DFT results

A vacant Ti site in rutile (TiO2) (charge -4, atom: O with 2 Ti at 1.82 Å, 2.1 Å from the defect) was studied in HSE06 ΔSCF on r2SCAN geometries (remark: such values missed their lab check), where its O 1s XPS chemical shift relative to the defect-free host equals -0.24 eV.
An O-on-N substitution neighboring a vacant Si site in β-Si3N4 (charge -3, on the N site with 3 Si at 1.73 Å, atom: O with 2 Si at 1.62 to 1.63 Å, part of the defect) was studied in r2SCAN ΔSCF (remark: such values missed their lab check), where its ΔE_B(O 1s) relative to O_N (q = +1) equals -3.89 eV, its initial-state O 1s binding-energy shift with respect to the O_N defect with charge +1 equals -4.27 eV and its final-state screening term in ΔE_B(O 1s) relative to O_N(q = +1) equals 0.38 eV.
Within HSE06 ΔSCF on r2SCAN geometries, an O atom (neighbours Zn at 1.94 Å (which has 4 O), Zn at 2.01 Å (5 O), Zn at 2.04 Å (4 O), In at 2.05 Å (4 O)) in amorphous In-Ga-Zn oxide (In:Ga:Zn = 5:1:6) (defect-free, quenched sample 4) (remark: not checked against measurements; a learned potential made the glass) is found to have an E_B(O 1s) − ⟨E_B(O 1s, defect-free film)⟩ of 0.27 eV.
Within r2SCAN ΔSCF on r2SCAN+rVV10 geometries, an O atom (in C2H7OSi; bonded to H and Si; accepting an H bond from O) of the adsorbed product of the step O-SiMe2(NMe2)* + H2O → O-SiMe2(OH)* + HNMe2 (earlier: SiMe2(NMe2)2 binds at O-H and loses NMe2 as HNMe2) on amorphous SiO2 with 4.1 OH per nm² (coverage 0.69 per nm²) (remark: not checked against measurements; one small patch, and a learned potential made the glass; the surface is metastable, as it has a lower form; the product may have lower forms) is found to have a XPS chemical shift of O 1s vs. O bonded to 2 H in H2O(g) of -1.28 eV, an initial-state O 1s chemical shift referenced to O bonded to 2 H atoms in the free H2O molecule of 0.89 eV and a screening contribution to the O 1s binding energy shift with respect to O bound to 2 H atoms in gaseous H2O of -2.17 eV.
Within LAK ΔSCF on r2SCAN geometries, an O atom (bonded to 3 Hf at 2.00 to 2.13 Å; 2.4 Å from the defect's centre; 4.1 Å into the amorphous HfO2 from the electrode's outer plane) at interstitial O (2.2 Å into the amorphous HfO2 from the electrode's outer plane) in a stack of amorphous HfO2 sandwiched between TaN(001) electrodes with 4.8 additional O atoms/nm² (remark: atoms' shifts narrowly missed their lab check; one small model of the interface; the stack has a lower, rebuilt form; the shift's zero is unsure by a few tenths of an eV) is found to have an O 1s binding energy minus its average over sites 3 to 5.5 Å from the metal in amorphous HfO2 without the defect of 0.11 eV.
Within LAK ΔSCF on r2SCAN geometries, an O atom (neighbours Zn at 1.91 Å (which has 4 O), In at 2.09 Å (5 O), In at 2.18 Å (6 O), In at 2.27 Å (6 O)) in amorphous InGaZnO4 (defect-free, quenched sample 4) (remark: not checked against measurements; a learned potential made the glass) is found to have an E_B(O 1s) − ⟨E_B(O 1s, defect-free film)⟩ of 0.17 eV.
Within r2SCAN ΔSCF, an O atom (of a hydroxyl; neighbours Zn at 1.98 Å (which has 4 O), In at 2.17 Å (4 O), In at 2.21 Å (6 O); H at 1.012 Å; 1.01 Å from the defect) at interstitial H (charge -1; as a hydroxyl; nearest metals Zn at 2.4 Å, Ga at 2.5 Å, In at 2.7 Å, In at 2.7 Å and In at 2.7 Å) in amorphous indium gallium zinc oxide with an atomic ratio of In:Ga:Zn = 2:1:3 (remark: a learned potential made the glass; metals trap two of the electrons, and in HSE06 such forms are almost never as stable as charge +1; includes a lasting rearrangement of the glass; without the cell's charged background, about 0.2 eV higher per unit of positive charge) is found to have an E_B(O 1s) − ⟨E_B(O 1s, defect-free film)⟩ of 0.82 eV.
An O atom (of a hydroxyl; neighbours In at 2.11 Å (which has 5 O), In at 2.12 Å (6 O); H at 0.989 Å; 0.99 Å from the defect) at interstitial H (charge -1; as a hydroxyl; nearest metals Ga at 2.6 Å, In at 2.6 Å, In at 2.6 Å, In at 2.7 Å and In at 3.2 Å) in a-In-Ga-O (cation ratio In:Ga = 1:1) was studied in r2SCAN ΔSCF (remark: a learned potential made the glass; it may ionize in a larger cell; metals trap two of the electrons, and in HSE06 such forms are almost never as stable as charge +1; without the cell's charged background, about 0.2 eV higher per unit of positive charge), where its E_B(O 1s) − ⟨E_B(O 1s, defect-free film)⟩ equals 0.38 eV.
An O atom (bonded to C, and to Al of the surface) of intact adsorbed acetylacetone (enol) on F-terminated amorphous Al2O3 (7.2 F nm⁻²) (coverage 0.90 per nm²) was studied in r2SCAN ΔSCF on r2SCAN+rVV10 geometries (remark: not checked against measurements; one small patch, and a learned potential made the glass; the surface is metastable, as it has a lower form), where its O 1s XPS chemical shift from O bound to C in gas-phase acetylacetone (Hacac) equals 1.35 eV, its initial-state part of the O 1s shift (relative to O bonded to C in gaseous Hacac) equals 1.95 eV and its final-state (screening) part of the O 1s shift (relative to O bonded to C in gaseous Hacac) equals -0.60 eV.
Within RPBE ΔSCF on r2SCAN+rVV10 geometries, an O atom (in ClMoO2; bonded to Mo, and to Si and Ti of the surface) of reacted MoO2Cl2 (split into ClMoO2 (on Si and Ti) and Cl (on Ti)) on clean (001)-oriented C54 TiSi2 surface (coverage 0.64 per nm²) (remark: not checked against measurements; the thin slab distorts; the surface is metastable, as it has a lower form; other products may be lower) is found to have an O 1s binding energy plus the adsorbate-free surface's work function minus the 1s binding energy of O bonded to Mo in gaseous MoO2Cl2 of -4.08 eV.
Within r2SCAN ΔSCF, an O atom (bonded to 1 H at 0.97 Å, 1 Ti at 2.05 Å and 1 Hf at 2.06 Å; bonded to the added H; 2.0 Å into the monoclinic HfO2(010) from the electrode's outer plane) at interstitial H (2.2 Å into the monoclinic HfO2(010) from the electrode's outer plane) in a stack of (010)-oriented monoclinic HfO2 between two (001)-oriented TiN electrodes with O added at an areal density of 3.7 nm⁻² (remark: atoms' shifts narrowly missed their lab check; one small model of the interface) is found to have a ΔBE (O 1s, same atom, with defect minus without) of 2.03 eV.
Within r2SCAN ΔSCF on HSE06 geometries, an O atom (bonded to 3 Al at 1.77 to 1.88 Å; 6.0 Å into the amorphous Al2O3 from the interface) in a stack of Ge(001) with an overlayer of Al2O3 (remark: atoms' shifts narrowly missed their lab check; one small model of the interface) is found to have an O 1s core-level shift with respect to the mean binding energy in the a-Al2O3 interior of 0.44 eV.
An O atom (in Cl2HMoO2; bonded to Mo, and to Si of the surface) of reacted MoO2Cl2 (turned into Cl2HMoO2 (with H from the slab, on Si)) on H–Si(110) (one Si–H bond per top-layer atom) (coverage 0.80 per nm²) was studied in PBEsol ΔSCF on r2SCAN+rVV10 geometries (remark: not checked against measurements; other products may be lower; less sure, as electrons probably drifted into a level that the hole pulls down), where its ΔE_B(O 1s) relative to Mo-bonded O in MoO2Cl2 gas equals -2.31 eV.
An O atom (bonded to 2 Si at 1.61 to 1.62 Å with an angle of 129°; 4.8 Å from the defect's centre; 6.1 Å into the amorphous SiO2 from the interface) at interstitial H (charge -1; 5.2 Å into the amorphous SiO2 from the interface) in a stack of m-HfO2(001)/a-SiO2 heterostructure was studied in r2SCAN ΔSCF on HSE06 geometries (remark: atoms' shifts narrowly missed their lab check; one small model of the interface; includes this model's interface dipole), where its E_B(O 1s) − mean E_B(O 1s, interior of defect-free monoclinic HfO2) equals 1.14 eV.
A hydroxyl's O at interstitial H (charge +1) in amorphous indium gallium zinc oxide with an atomic ratio of In:Ga:Zn = 3:1:2 was studied in LAK ΔSCF on r2SCAN geometries (remark: a learned potential made the glass; without the cell's charged background, about 0.2 eV higher per unit of positive charge; some sites aren't minima in HSE06; some sites include a lasting rearrangement of the glass), where its average O 1s binding energy shift of 22 sites with respect to the O average in the defect-free film equals 1.64 eV, its O 1s core-level shift (CLS) from the mean O 1s BE of the defect-free film, minimum across 22 sites equals 0.85 eV, its highest O 1s core-level shift among 22 sites, relative to the mean O 1s binding energy of the defect-free film equals 2.21 eV, its mean O 1s core-level binding-energy shift over the 3 sites bonded to 2 In (relative to the O mean in the defect-free film) equals 1.60 eV, its relative O 1s binding energy (O mean in the defect-free film set to zero), mean across the 7 sites with 2 In + 1 Zn coordination equals 1.65 eV and its mean O 1s core-level binding-energy shift over the 5 sites bonded to 3 In (relative to the O mean in the defect-free film) equals 1.71 eV.
An O atom (neighbours Zn at 1.92 Å (which has 4 O), In at 2.16 Å (6 O), In at 2.17 Å (6 O), In at 2.24 Å (5 O)) in amorphous In-Ga-Zn oxide (In:Ga:Zn = 4:1:1) (defect-free, quenched sample 4) was studied in HSE06 ΔSCF on r2SCAN geometries (remark: not checked against measurements; a learned potential made the glass), where its E_B(O 1s) − ⟨E_B(O 1s, defect-free film)⟩ equals 0.06 eV.